Crystal  Space group  Case  Functional  Result
RuAl  No. 10  at the lattice parameters of AgAl  r²SCAN  electronic density of states near the Fermi level (within about 0.2 eV) 0.961 states/eV per atom; orientationally averaged unscreened plasma frequency 3.541 eV; (ρλ)_avg over directions 12.52 10⁻¹⁶ Ω m²
Au$_{3}$Ag  No. 25  3 GPa  r2SCAN+SOC  electronic density of states near the Fermi level (within about 0.2 eV) 0.321 states/eV per atom; mean Fermi speed 10.30 10⁵ m/s
Pb$_{2}$Ge$_{3}$  No. 166  at the lattice parameters of Sn$_{2}$Ge$_{3}$  PBEsol  electronic density of states near the Fermi level (within about 0.2 eV) 0.218 states/eV per atom
Y$_{4}$OS$_{3}$  No. 65  -  HISS  electronic density of states near the Fermi level (within about 0.2 eV) 0.283 states/eV per atom
Mn$_{3}$SnGe$_{2}$  No. 191  -  vdW-DF-C09  electronic density of states near the Fermi level (within about 0.2 eV) 0.491 states/eV per atom; spin polarization ratio near the Fermi energy -24.57 %; maximum local spin moment 2.002 Bohr magnetons
HfMo3N4  Pm-3m  on the lattice of HfTi3N4  SOGGA  electronic density of states near the Fermi level (within about 0.2 eV) 0.675 states/eV per atom
Pd2AuGaSn  P3m1  -  PBEsol  electronic density of states near the Fermi level (within about 0.2 eV) 0.396 states/eV per atom; orientationally averaged unscreened plasma frequency 5.989 eV; unscreened plasma energy in the basal plane 6.661 eV; c-axis unscreened plasma energy 4.342 eV; (ρλ)_avg over directions 11.51 10⁻¹⁶ Ω m²; (ρλ)_ab 9.531 10⁻¹⁶ Ω m²
Cr$_{2}$Ta$_{2}$C$_{3}$  No. 12  (010) in-plane biaxial strain of +2%  LDA  electronic density of states near the Fermi level (within about 0.2 eV) 0.491 states/eV per atom
ZrSi$_{2}$  No. 180  -  LDA  electronic density of states near the Fermi level (within about 0.2 eV) 0.467 states/eV per atom
ε-TiO  -  (0001) in-plane biaxial strain of +1.5%  r²SCAN  electronic density of states near the Fermi level (within about 0.2 eV) 0.117 states/eV per atom; E(ε) − E(0) 6.628 meV per atom; average in-plane stress (σ$_{xx}$ + σ$_{yy}$)/2 (tensile > 0) 6.628 GPa
Y$_{3}$AuAg$_{2}$  No. 164  -  LDA  electronic density of states near the Fermi level (within about 0.2 eV) 0.680 states/eV per atom
Ag2CuAl  P4mm  -  BLYP  electronic density of states near the Fermi level (within about 0.2 eV) 0.258 states/eV per atom; mean Fermi speed 9.759 10⁵ m/s
AgTaNb$_{2}$W$_{4}$  No. 12  -  r2SCAN+SOC  electronic density of states near the Fermi level (within about 0.2 eV) 0.742 states/eV per atom
Fe$_{2}$CoPtNi$_{2}$  No. 99  (110) in-plane biaxial strain of -1.6%  mTASK  electronic density of states near the Fermi level (within about 0.2 eV) 0.762 states/eV per atom; spin polarization ratio near the Fermi energy -66.40 %; maximum local spin moment 3.223 Bohr magnetons
La2Ni  I4/mcm  -  MS0  electronic density of states near the Fermi level (within about 0.2 eV) 1.022 states/eV per atom
LuTiGe  No. 129  -  N12  electronic density of states near the Fermi level (within about 0.2 eV) 0.931 states/eV per atom